| Crystal | Symmetry | System | measured | Method | Remark | Result |
|---|---|---|---|---|---|---|
| A15 Fe | - | (0 0 1) facet, thickness t = 9.4 Å | Fe (bcc, Im-3m): work function 4.68 eV (single crystal, (001) face) | DFT-PBEsol | - | vacuum work function 4.11 eV |
| La2GaTe | R-3m | (11-20) surface, 4.3 Å film | - | r2SCAN+SOC | - | vacuum work function 2.92 eV |
| monoclinic Pt4RuLa7 | Cm, #8 | neutral antisite Pt on the La sublattice (site 6 of 7), 36-atom supercell, elemental reference states | - | DFT-PBEsol | - | formation energy 1.34 eV |
| monoclinic GaCrSe3 | P21/m, #11 | sheet, 1 layer thick | - | rVV10 | - | VBM depth below vacuum 5.54 eV |
| SiC | P3m1 | S substituting for C (site 2 of 5), 1 in 20 | - | DFT-PBEsol | doubtful: the cell, or its vacuum, may be too small for this result | ΔE_sub 2.18 eV |
| Ac2VAlO6 | Fm-3m | Cd substituting for Al, 1 in 4 | - | DFT-PBEsol | - | ΔE_sub 6.20 eV |
| monoclinic MoTa2Ge2Si4 | C2, #5 | (0 0 1) facet, thickness t = 19.8 Å | - | DFT (LDA) | - | electronic DOS in a window of about ±0.2 eV centered on the Fermi energy 0.508 states/eV per atom |
| trigonal W3Nb4C3N4 | P3m1, #156 | As-for-N substitution (site 4 of 4), with 8.33% arsenic | - | DFT-HSE06 | - | electronic DOS in a window of about ±0.4 eV centered on the Fermi energy 0.151 states/eV per atom |
| FePt2Au | P4/mmm | - | - | EAM (force field) | doubtful: it relaxed to a cell whose proportions differ from the given one's by over 8% | mean atomic volume 14.2 Å³ per atom |
| orthorhombic V3C2 | Cmcm, #63 | (0 1 0) facet, thickness t = 18.6 Å | - | DFT-r2SCAN | - | vacuum work function 4.68 eV |
| tetragonal Al4AuPd | P4/mmm, #123 | - | - | DFT-PBEsol | - | ΔHf -0.54 eV atom⁻¹ |
| tetragonal HfSrO3 | - | Ag-for-Sr substitution, site fraction 1/6 | - | DFT-HSE06 | doubtful: it includes the strain energy of another functional's geometry | ΔE_sub 8.35 eV |
| monoclinic AlAu2Pd3 | C2/m, #12 | neutral Al vacancy, 36-atom supercell, elemental reference states | - | DFT-r2SCAN | - | formation energy 3.04 eV |
| orthorhombic NbSc2LiN4 | Fmm2, #42 | C-for-N substitution (next to 1 Li, 1 Nb and 4 Sc), site fraction 1/16 | - | DFT-HSE06 | - | calculated occupied-unoccupied gap 0.000 eV |
| Ta3Al2C | P4132 | (001) surface, 5.3 Å film | - | MS1 | - | calculated band-gap energy 0.00 eV |
| orthorhombic AuLaSrSTe2 | Cmcm, #63 | neutral antisite La on the Au sublattice, 36-atom supercell, elemental reference states | - | r2SCAN+D3(BJ)-ATM | - | formation energy -0.32 eV |
| monoclinic RbFrO4 | C2/m, #12 | Cl-for-O substitution (site 1 of 2), site fraction 1/16 | - | DFT-r2SCAN | - | electronic DOS in a window of about ±0.4 eV centered on the Fermi energy 1.314 states/eV per atom |
| monoclinic Ir5Mo | C2/m, #12 | - | - | PET-MAD-S 1.6 (machine-learned potential) | - | ΔHf -0.17 eV atom⁻¹ |
| monoclinic AlGa2Mn3 | P2/m, #10 | - | - | DFT-r2SCAN | - | electronic DOS in a window of about ±0.4 eV centered on the Fermi energy 0.491 states/eV per atom; spin polarisation near the Fermi level -27.78 %; maximum atom-resolved spin moment 2.993 μ_B |
| CsHg2TlTe4 | I222 | - | - | DFT-r2SCAN | - | lattice parameter a 7.430 Å; cell length b 9.253 Å; lattice parameter c 9.855 Å; calculated density 6.122 g/cm³; average nearest-neighbor distance ⟨dNN⟩ 2.852 Å; mean Te–neighbor distance (2 nearest neighbors) 2.775 Å |
| Cu3Au-type Cu3Pt | - | neutral Pt vacancy, periodic cell with 32 atoms | - | DFT-r2SCAN | - | average outward breathing displacement of the defect's nearest neighbours -0.046 Å; maximum host-atom displacement 0.046 Å |
| hexagonal TiAlSiN | P63mc, #186 | - | - | MACE-MPA-0 (machine-learned potential) | doubtful: it relaxed to a cell whose proportions differ from the given one's by over 8% | ΔHf -0.51 eV atom⁻¹ |
| Mg2TaN3 | - | (100) film, about 10 Å thick ({11-20} on the underlying hexagonal axes), with Zn for the outermost Mg | - | DFT-r2SCAN | - | VBM depth below vacuum 5.98 eV |
| MgGa12 | Im-3 | (001) surface, 7.7 Å film | - | DFT-HSE06 | - | calculated band-gap energy 0.00 eV |